Computed values

We ran r2SCAN on ThZr2O6 (P-31m) and found that its crystal density is 6.59 g/cc, its decomposition energy (negative if stable) is 128 meV per atom and its cohesive energy of the solid is 7.58 eV per atom.

When YB3O6 (P-1) is calculated with r²SCAN+rVV10, the compression modulus is 106 GPa.

When ThCr2Si2-type LaCo2P2 is calculated with r2SCAN, the shear modulus is 64 GPa and the Young's modulus (Y) is 163 GPa.

We ran r²SCAN+rVV10 on the (010) surface of Cs2PdAu2 (Cmcm) and found that its surface energy σ is 0.32 J m-2.

When Ca2PaN3 (Cmcm) is calculated with r2SCAN, the compression modulus is 90 GPa.

When Sr7Ta2O12 (R32) is calculated with r2SCAN, the ΔE_f is -3.19 eV per atom.

We ran r2SCAN on the (001) surface of Rb2Ba6CuTa3Nb6O30 (P2/m) and found that its energy change upon H2O adsorption on a metal or metalloid ion is -0.96 eV, its energy change upon NH3 adsorption on a metal or metalloid ion is -1.17 eV and its adsorption energy difference (H2O minus NH3) at a metal or metalloid cation site is 0.21 eV.

When Ba3AgTeO6F (P21/m) (gap: HSE06) is calculated with the Bethe-Salpeter equation (on r²SCAN's bands), the BSE binding energy of the lowest singlet exciton is 0.423 eV and the offset above S_1 of the lowest singlet exciton that is not optically dark is 423 meV.

We ran r2SCAN on MgMo2O7 (Pa-3) and found that its ΔE_f is -2.31 eV per atom.

We ran r2SCAN on CoCu2In3 (Cmmm) and found that its ΔE_f is -0.02 eV per atom.

We ran r2SCAN on Co3B (I-4) and found that its compression modulus is 251 GPa.

We ran r2SCAN on YTi27V26C54 (P-3m1) and found that its volume is 9.6 Å3/atom.